DFT results

B2O2S in P63/mcm
functional: r²SCAN
volume per atom: 16.2 Å³ per atom

HfTi4Ni15 in P4/m
functional: r²SCAN
volume per atom: 11.6 Å³ per atom

HfSiTe in I4/mmm
functional: r²SCAN+D4
mass density: 8.10 g/cm3
Fermi-level density of states: 0.11 per eV per atom
lab value: HfSiTe (P4/nmm): density 8.47 g/cm³ (calculated from lattice parameters)

Cs2LiGaAs2 in Ibam, start: r²SCAN
functional: G0W0@r²SCAN
min. E_g^dir (G0W0, r2SCAN start): 2.15 eV
lowest direct bandgap relative to the fundamental bandgap (one-shot GW from r2SCAN): 0.08 eV

CuNiZrTe2 in P3m1
functional: r²SCAN+rVV10
shear modulus G: 28 GPa
Young's modulus of elasticity: 74 GPa

Cs2AgSeCl in Cmc21
functional: optB86b-vdW
E_form: -1.25 eV per atom

Zr6ON2 in Pnnm
functional: r²SCAN
bulk modulus K: 164 GPa

NaScSe2 in R-3m
functional: r²SCANh
computed direct band gap: 2.97 eV
computed E_g^SOC: 2.10 eV
mass density: 4.09 g/cm3
energy relative to competing phases: -141 meV atom⁻¹

NaBi2FeO6(0001) surface in R3
functional: r²SCAN+U+rVV10
remark: may be polar
γ_surf: 0.84 J/m2

K6Li4Ba5Mg5H30 in R-3m
functional: DD-RSH-CAM with spin-orbit coupling
computed DD-RSH-CAM minimum direct gap minus fundamental gap: 0.43 eV

TiC in P63/mmc, dilute limit of Cu doping
functional: r²SCAN
enthalpy of solution of Cu: 2.23 eV
copper solution energy E_sol at saturation: 2.23 eV
ΔV_rel(Cu): 8.7 Å^3
solution enthalpy difference (at saturation minus from the element): 0.00 eV

IrPdSn2 in P-3m1
functional: r²SCAN+rVV10
mass density: 11.35 g/cm3
energy relative to competing phases: 9 meV atom⁻¹
E_coh per atom: 5.14 eV per atom
Fermi-level density of states: 0.39 per eV per atom

Ga2Si2O7 in C2/c
functional: r²SCAN
computed E_g: 4.76 eV

K2C6ON8 in Fddd
functional: r²SCAN
total magnetic moment per atom: 0.00 μB per atom

K2S in Amm2, P_S
functional: the study of a defect (r²SCAN+rVV10, against HSE06's band edges)
dopant formation energy at mid-gap: 0.94 eV

Sc5Hf6N12(0001) surface in P-3m1
functional: r²SCAN
remark: on (0001), O nearest to Hf, H to N
r²SCAN barrier height E_b for dissociative chemisorption of gaseous H2O: 0.05 eV
kinetic barrier to dissociation of surface-bound H2O with the r2SCAN meta-GGA: 0.42 eV
transition-state energy E_TS for dissociative adsorption of H2O (r²SCAN): 0.05 eV

Co2O3 in Cm
functional: r²SCAN+U+rVV10
E_form: -0.96 eV per atom

Ti2Ga2O(0001) surface in R-3m
functional: r²SCAN
remark: perhaps lowered by a distortion
γ_surf: 0.93 J/m2

SrCo2O4(110) surface in Pnma, without spin polarization
functional: r²SCAN
γ_surf: 1.69 J/m2

Y8Bi7Te9 in Cmm2, H_i
functional: r²SCAN+rVV10
ΔV on adding one H atom: 5.4 Å^3
net cell magnetic moment change ΔM for one added H atom: 0.00 μB

SrLaZnTaO6 in Pc
functional: HSE06
computed direct band gap: 5.67 eV
computed E_g^SOC: 5.61 eV
mass density: 7.35 g/cm3
energy relative to competing phases: 10 meV atom⁻¹

CdBe3Te4 in I-42m
functional: derived from a search for surface states (r²SCAN)
remark: may differ on a face or cut of like energy
fraction of the bulk semilocal band gap retained at the surface: 91 %

Th2Fe2I in P63/mmc
functional: r²SCAN
mass density: 8.85 g/cm3
energy relative to competing phases: 26 meV atom⁻¹
E_coh per atom: 4.86 eV per atom
Fermi-level density of states: 0.45 per eV per atom

Fe2Co2NiAl5 in R3m
functional: r²SCAN
mass density: 5.51 g/cm3
energy relative to competing phases: 70 meV atom⁻¹
E_coh per atom: 4.53 eV per atom
Fermi-level density of states: 0.43 per eV per atom

Li2Si4O9 in Pbcn
functional: r²SCAN+rVV10
total magnetic moment per atom: 0.00 μB per atom

orthorhombic YInO3(100) surface
functional: r²SCAN
γ_surf: 1.38 J/m2

ilmenite MgSnO3, ion: Cu, by: interstitial, directions: 1
functional: r²SCAN (on a learned potential's structures, which DFT didn't relax again where its forces were small, with any size correction from that potential's own relaxations)
E_m (Cu_i, lowest-barrier path): 1.13 eV

RbRu2O6 in Fd-3m
functional: r²SCAN
bulk modulus K: 126 GPa

HgSb2O6 in P-31m
functional: r²SCAN
total magnetic moment per atom: 0.00 μB per atom

Mo5Re in P21/m
functional: r²SCAN
computed E_g: 0.00 eV

PrNbO4 in C2/c
functional: r²SCAN
elongation of the crystal's equilibrium form: 1.08
flatness of the equilibrium crystal habit: 1.36
area fraction of the dominant facet family in the Wulff shape: 27 %
mean specific surface energy of the Wulff polyhedron: 1.06 J/m2
E_f of a 5 nm nanoparticle: -3.260 eV per atom
ECS sphericity: 0.92

MnNi2ZnN in P4/mmm
functional: r²SCAN
E_form: -0.25 eV per atom